## bare W(110), WOCl4 adsorbed on a full inhibitor layer of butanethiol (bound by BuSH → C4H9S* + ½ H2; 6.1 per nm²), 1.48 nm² cell, gas at 10 Pa
transition-state theory on r2SCAN+rVV10 results
remark: not checked against measurements; the adsorbed precursor is ionized, so this holds only at about one per cell; with estimated vibrations
log10 of the equilibrium fractional coverage by the intact molecule, ignoring reactions (400 °C): -3.8

## amorphous Al₂O₃ surface with an OH density of 7.2 nm⁻², trimethylindium adsorbed on a full inhibitor layer of aniline (bound by aniline + OH* → C6H6N* + H2O; 4.5 per nm²), 1.11 nm² supercell, gas pressure 10 Pa
transition-state theory on HSE06-D3(BJ)//r2SCAN+rVV10 results
remark: not checked against measurements; one patch of a glass that a learned potential made; the slab has a lower form; with estimated vibrations
log10 of the equilibrium fractional coverage by the intact molecule, ignoring reactions (250 °C): -8.0

## bare Ru(0001), TiBr4 adsorbed on a full inhibitor layer of butanethiol (bound by BuSH → C4H9S* + ½ H2; 5.7 per nm²), less one molecule per cell,, 1.57 nm² cell, gas at 10 Pa
transition-state theory on optB88-vdW//r2SCAN+rVV10 results
remark: not checked against measurements; it binds more strongly between the inhibitors; the adsorbed precursor is ionized, so this holds only at about one per cell; with estimated vibrations
log10 of the equilibrium fractional coverage by the intact molecule, ignoring reactions (400 °C): -5.6

## bare (100) face of TiN, dicarbonyl(cyclopentadienyl)(ethyl)ruthenium adsorbed on a full inhibitor layer of acetylacetone (enol) (bound by Hacac → C5H7O2* + ½ H2; 3.4 per nm²), 1.78 nm² supercell, gas pressure 10 Pa
transition-state theory on rev-vdW-DF2//r2SCAN+rVV10 results
remark: not checked against measurements; its electronic state is in doubt; with estimated vibrations
log10 of the equilibrium fractional coverage by the intact molecule, ignoring reactions (250 °C): -10.6